compound & system & theory & largest F–W–S bond angle [°] \\
\hline
gaseous WSF3 & name: trifluorosulfidotungsten & ωB97X-D3(BJ) & 125 \\